First-principles data

Crystal  Space group  Case  Method  Largest lasting moment of a d shell in the paramagnet [μB]  Largest instantaneous moment of a d shell [μB]
GeCu2O4  C2/c  -1.2% uniaxial strain along [100]  PBEsol+DMFT  0.852  0.938